Simulation summary

According to HSE06, the Bi2UO6(11-20) surface (P-3m1, #164) (t_film = 7.7 Å) has an E_vac − E_VBM of 6.0 eV.

At the r2SCAN+rVV10 level, AlB5N6 (P-62m, #189) shows a cell volume per atom of 9 A^3/atom.

According to PBEsol, a neutral vacant aluminum site (site 1 of 2) in Al2GaIn3P6 (Cm, #8) (36-atom supercell, elemental reference states) (remark: doubtful) has a formation energy of 3.7 eV.

At the r2SCAN level, scandium substituting for tantalum in Mo2W3Ta2 (C2/m, #12) (12.5% Sc substitution) shows a density of states N(E) averaged over approximately EF ± 0.4 eV of 0.487 states/eV per atom.

According to HSE06, a neutral vacant yttrium site in YLiPo2 (R-3m, #166) (periodic cell with 28 atoms) has a calculated widest DOS gap near the Fermi level EF of 1.243 eV, a calculated ε(lowest unoccupied) − ε(highest occupied) of 0.000 eV and a maximum site-projected spin moment of 0.101 Bohr magnetons.

According to PBEsol, Cu2HfSc3 (P4mm, #99) has a second-order elastic constant C13 of 68.53 GPa, a second-order elastic constant C33 of 112.7 GPa, a second-order elastic constant C44 of 48.33 GPa, a maximum site-projected spin moment of 0.301 Bohr magnetons, a Poisson's ratio (Hill) of 0.302 and a speed of sound (longitudinal, polycrystalline) of 4.586 km/s.

According to r2SCAN, nitrogen substituting for carbon (next to 4 Si) in Ti2Si3C5 (Imm2, #44) (site fraction 1/25) has a unit-cell parameter a of 3.143 angstrom, a b of 16.39 angstrom, a c-axis lattice parameter of 4.399 angstrom, a mean dopant-site bond length (CN = 4) of 1.926 angstrom and an atomic volume change ΔΩ/Ω0 of -0.538 %.

According to r2SCAN+rVV10, the MnMoSc2(110) surface (P4mm, #99) (t_film = 8.5 Å) has a workfunction of 3.6 eV.

According to rVV10, Y2GeCl2 (R-3m, #166) (remark: doubtful: the gap is so narrow that the bands may be crossed or inverted) has a calculated minimum direct band gap of 0.502 eV.

At the r2SCAN level, the (100) surface of La5Ga2 (Ibam) (7.9 Å film) shows a density of states N(E) averaged over approximately EF ± 0.2 eV of 1.411 states/eV per atom.

According to HSE06, zinc substituting for aluminum in AlNi2V (Fm-3m, #225) (site fraction 1/8) has a density of states N(E) averaged over approximately EF ± 0.4 eV of 0.546 states/eV per atom.

At the PBEsol+DMFT level, AlPtCoTi (R3m, #160) shows a long-time d-shell moment in the paramagnet (maximum over sites) of 1.225 Bohr magnetons and a maximum equal-time d-shell moment of 1.651 Bohr magnetons.

At the r2SCAN level, a neutral vacant vanadium site in Ir7V (Fm-3m, #225) (periodic cell with 32 atoms) shows a density of states N(E) averaged over approximately EF ± 0.4 eV of 0.810 states/eV per atom.

According to r2SCAN, the CoIrGe2(110) surface (Fm-3m, #225) (t_film = 6.3 Å) has a workfunction of 4.7 eV.

According to r2SCAN, gold substituting for zinc (site 1 of 2) in monoclinic ZnAs2 (site fraction 1/16) has a substitution energy E_sub of 1.1 eV.

According to r2SCAN+D3(BJ)-ATM, the (110) surface of YRhPdZn (F-43m) (9.1 Å film) has a workfunction of 3.5 eV.